amorphous In-Zn oxide (In:Zn = 1:3), O atom (bonded to 2 In and 2 Zn; 2.19 Å from the defect) at an O vacancy (charge +2; the missing O was bonded to 1 In and 4 Zn; nearest metals Zn at 2.0 Å, Zn at 2.1 Å, Zn at 2.3 Å, In at 2.4 Å and Zn at 3.0 Å) / r²SCAN (remark: not checked against measurements; a learned potential made the glass; includes a lasting rearrangement of the glass; without the cell's charged background, about 0.2 eV higher per unit of positive charge; with the core hole its sign may differ) / initial-state O 1s binding-energy shift (relative to its element's mean in the defect-free film) 0.48 eV / initial-state O 1s binding-energy shift (relative to the same atom without the defect) 0.14 eV
F migration (inward) at Al3Ti(110) (Al termination), 1.4 F atoms/nm², from the lowest-energy site within 2.15 Å below the surface to the lowest-energy site at a depth of 2.15–5 Å / rev-vdW-DF2 + harmonic transition-state theory (remark: not checked against measurements) / log10 of the rate constant in s⁻¹ (200 °C) 9.3 / log10 of the rate constant in s⁻¹ (300 °C) 9.9 / log10 of the rate constant in s⁻¹ (400 °C) 10.3
2H-MoSe2 (P63/mmc), Sr on Mo's site, with the pure elements as reservoirs / rev-vdW-DF2 with HSE06 band edges (remark: not converged with the cell's size; not checked against measurements) / formation energy with Fermi level in mid gap 2.54 eV / most stable charge with Fermi level in mid gap -1 e
slab model of the antipolar orthorhombic Pbca HfO2 (001) surface (free-standing, 6 cation layers), both surfaces with 2 × (2 F in place of one O) per 52 Å² cell each, indexed to a 10.0 Å × 5.2 Å × 5.0 Å cell / r2SCAN+rVV10 (remark: not checked against measurements; the bare film is only metastable) / energy change from the bare film (per O replaced by 2 F, taking up HF and giving off H2O, negative if favorable) -2.748 eV / change in ionisation energy from the bare film (from the bulk band edge, mean of both faces) 1.27 eV
Ru (P63/mmc), F-F pair (F off-centre on a vacant Ru site), supercell of 96 sites, the two F 2.60 Å apart on sites 4.27 Å apart with 3 host neighbours in common, 3 Ru around each / r²SCAN / change in the relaxation volume on pairing 1.0 Å³ / largest displacement of a host atom 0.14 Å / Bader charge of F -0.68 e / shortest F-Ru distance 2.14 Å / displacement of F off the lattice site 0.84 Å
added sulfur atom in amorphous TaN, in one cell, at the highest saddle of the easiest endless path, with nearby atoms N 1.65, Ta 2.42, Ta 2.59, Ta 2.60, Ta 2.67, Ta 2.86, Ta 3.05, Ta 3.07 Å away, without zero-point energy / PBEsol on rescaled r2SCAN geometries (remark: not checked against measurements; the glass itself settled at a saddle, which makes this unsure; a most stable site has a host atom moved to another place, and a lower one may have been missed; for H in metallic glasses such barriers are mostly above the measured ones; a learned potential made the glass) / activation energy of diffusion 3.87 eV
nitrided SiO2 on Si0.75Ge0.25(110) pseudomorphically strained to Si, O atom (bonded to 2 Si at 1.61 to 1.66 Å with an angle of 145°; 3.4 Å from the defect's centre; 0.5 Å into the amorphous SiO2 from the interface) at a Si dangling bond (backed by two Si and one Ge) (charge 0; spin moment 1 μB; 1.0 Å into the Si0.75Ge0.25 from the interface) in a stack / PBEsol ΔSCF on HSE06 geometries (remark: atoms' shifts narrowly missed their lab check; one small model of the interface) / initial-state part of the O 1s shift (relative to the mean line inside the amorphous SiO2 without the defect) 0.27 eV / final-state (screening) part of the O 1s shift (relative to the mean line inside the amorphous SiO2 without the defect) -1.02 eV
reaction Ni(CH2CHCH2)(Cp)* → Ni(CH2CCH2)(Cp)* + H* on Si-terminated NiSi2(111) precovered with 15.6 Ni per nm², supercell area of 1.15 nm² / harmonic transition-state theory on r2SCAN+rVV10//rev-vdW-DF2 (remark: the same calculation in rev-vdW-DF2 missed its lab check on clean surfaces' barriers; may be too fast, as any rise to the separated fragments isn't counted) / log10 of the forward rate constant in s⁻¹ (200 °C) 2.1 / log10 of the forward rate constant in s⁻¹ (300 °C) 4.0 / log10 of the forward rate constant in s⁻¹ (400 °C) 5.4 / log10 of the reaction probability per collision from the gas (300 °C) 0.0
hexagonal GaN, In_Ga-V_N complex, charge +2, spin 1/2, about Cs symmetry, nucleus: Ga with 4 N at 1.92 to 1.99 Å, 6.33 Å from the atom with the most spin, mean of 2 alike / r2SCAN on HSE06 geometries (remark: rough, as it's sensitive to the k-mesh; the isotropic part lacks core polarization; in a test radical the isotropic part was over 25% off the all-electron value) / isotropic ⁶⁹Ga hyperfine coupling a 17.0 MHz / axial ⁶⁹Ga hyperfine coupling b (A∥ = a + 2b) 1.13 MHz
Co(iPr-amd)2 adsorbed on Co/Si-terminated CoSi(100) precovered with 10.2 H per nm², 1.56 nm² cell, iPr-amd: N,N'-diisopropylacetamidinate / rev-vdW-DF2 (remark: this method missed its lab check on clean surfaces; close to its periodic image, so may depend on the cell's size) / adsorption energy (negative if bound) -2.39 eV / change in adsorption energy from the clean surface (positive if weaker) 1.97 eV
O adsorbed at 8.8 per nm² on H-terminated Ge(110) (one H on each top Ge), 1.36 nm² supercell / r2SCAN+rVV10 / number of broken back bonds in the cell 0
Al(C2H5)2I* → Al(C2H5)2* + I* on Al/Cu-terminated θ-CuAl2(101) / harmonic transition-state theory on r2SCAN+rVV10//rev-vdW-DF2 (remark: the same calculation in rev-vdW-DF2 missed its lab check on barriers; a bond is so stretched that an adsorbate may be little more than its pieces; no saddle was found on the path) / log10 of the forward rate constant in s⁻¹ (200 °C) 11.7 / log10 of the forward rate constant in s⁻¹ (300 °C) 12.0 / log10 of the forward rate constant in s⁻¹ (400 °C) 12.2
the reaction CH4* → CH3* + H* on Al/Co-terminated CoAl(110) precovered with 4.4 AlCl per nm², 0.91 nm² cell / rev-vdW-DF2 (remark: not checked against measurements; the program warned about an electronic state) / reaction energy (each species adsorbed separately) -0.29 eV
rearranged form of fluorinated β-Ga2O3(010), with terminal F and bridging F, recoil ejection of O from the surface, outward normal impulse on the oxygen atom, bound to the surface via 4 gallium neighbors and recessed 3.01 Å from the highest atom, recoil energy 11.9 eV, one trajectory in a 1.37 nm² cell at 0 K / r2SCAN molecular dynamics / magnetic moment within the O's atomic spheres (at 62.15 fs) 1.52 μB / magnetic moment within the O's atomic spheres (at 74.59 fs) 1.56 μB / magnetic moment within the O's atomic spheres (at 89.99 fs) 1.57 μB
Cl loss from SiHCl3* to give SiHCl2* and Cl* on the Si-terminated (10-12) facet of NbSi2 already carrying 6.5 Br adatoms per nm², supercell area of 1.53 nm² / r2SCAN+rVV10//rev-vdW-DF2 (remark: the same calculation in rev-vdW-DF2 missed its lab check on clean surfaces' barriers; the surface itself rearranges; the layer rearranges into a higher form than its reference, and a lower one may exist) / activation barrier from the adsorbed reactant 3.01 eV / reverse activation barrier from the separately adsorbed products 2.13 eV / energy of the transition state relative to the gas-phase reactant 2.64 eV
Zn_Al defect near the interface between amorphous Al2O3 and the amorphous InGaZn4O7 beneath it, 0.9 Å into the amorphous Al2O3 from interface 2, at a site bonded to 5 O, Fermi level at the VBM of amorphous InGaZn4O7, against hcp Zn and fcc Al / r²SCAN (remark: one site in one model; not converged with the cell's size; not checked against measurements) / formation energy (charge -1) 5.77 eV
amorphous In-Zn-O with In:Zn = 1:2, O atom (bonded to 2 In and 2 Zn at 1.99 to 2.25 Å), defect-free, melt-quenched sample 6 / LAK on r2SCAN geometries (remark: such values missed their lab check; a learned potential made the glass) / quadrupole coupling C_Q of ¹⁷O 2.07 MHz
β-Si3N4(0001) (NH2: 6.0/nm², NH: 6.0/nm²), reaction Al-N-H* + BCl3 → Al-N-BCl2* + HCl (next cycle's ligand exchange; following N-H* + AlMe3 → N-AlMe2* + CH4 and then N-AlMe2* + NH3 → N-AlMe(NH2)* + CH4 and then N-AlMe(NH2)* + NH3 → N-Al(NH2)2* + CH4; the grafted Al is bonded to one N and two NH2 of the surface), cell area 1.50 nm² / r2SCAN+rVV10 (remark: charges from the smooth valence density) / Bader charge of the reacting H atom at the transition state 0.54 e / Bader charge of the reacting B atom at the transition state 2.11 e / Bader charge of the reacting Cl atom at the transition state -0.74 e
amorphous Ga-Zn-O with Ga:Zn = 5:1, O atom (neighbours Ga at 1.84 Å (which has 4 O), Ga at 1.87 Å (4 O), Ga at 1.97 Å (5 O); 3.14 Å from the defect) at an O vacancy (charge +2; the missing O was bonded to 3 Ga; nearest metals Ga at 1.5 Å, Ga at 2.0 Å, Ga at 2.8 Å, Ga at 3.0 Å and Ga at 3.4 Å) / HSE06 on r2SCAN geometries (remark: such values missed their lab check; a learned potential made the glass) / quadrupole coupling C_Q of ¹⁷O 6.27 MHz / field-gradient asymmetry η 0.13
amorphous Ga-Zn-O with Ga:Zn = 1:2, O atom (bonded to 3 Zn; 3.69 Å from the defect) at an O vacancy (charge 0; the missing O was bonded to 2 Ga and 1 Zn; nearest metals Zn at 1.5 Å, Ga at 1.9 Å, Ga at 2.4 Å, Ga at 2.9 Å and Zn at 3.2 Å) / LAK on r2SCAN geometries (remark: such values missed their lab check; a learned potential made the glass; includes a lasting rearrangement of the glass) / quadrupole coupling C_Q of ¹⁷O 4.52 MHz
Si2H6 adsorbed on fluorinated rutile SnO2(110), with 4.7 terminal F and 4.7 bridging F per nm², coverage 0.78 per nm², intact / r2SCAN+rVV10 (remark: the gap nearly closes, so it's sensitive to the cell and method; at best metastable, as a reacted form is lower in r2SCAN+rVV10) / shortest nonbonded distance from adsorbate Si to surface F 3.09 Å / largest change in Si-Si bond length on adsorption 0.022 Å / largest change in Si-H bond length on adsorption -0.005 Å
wurtzite-type GaN with beryllium substituted on 8.33% and tin on 8.33% of the cation sites, unstressed, one Ga40Be4Sn4N48 SQS, uniform polarity inversion across the flat-layer hexagonal state / r2SCAN+rVV10 (remark: this method missed its lab check; real films switch at far lower fields) / intrinsic coercive field from the path's steepest slope (forward) 33.6 MV/cm / intrinsic coercive field from the path's steepest slope (backward) 33.5 MV/cm
a C dangling bond (backed by three Si) near the interface of Al2O3 on 4H-SiC(0001), 0.9 Å into the 4H-SiC from interface 2, the C face, (000-1), of 4H-SiC against Al2O3, total charge 0, reaction: C• + H2 → C-H + H / HSE (remark: one path at one site in one model; this method missed its lab check) / reaction energy from separated reactants to separated products 0.26 eV
HOAc on a clean NiO(100) surface, not dissociated, surface concentration 0.73E14 cm-2 / rev-vdW-DF2//r2SCAN+rVV10 (remark: not checked against measurements; no Hubbard U; at best metastable, as a reacted form is lower in r2SCAN+rVV10) / adsorption energy (negative if bound) -1.07 eV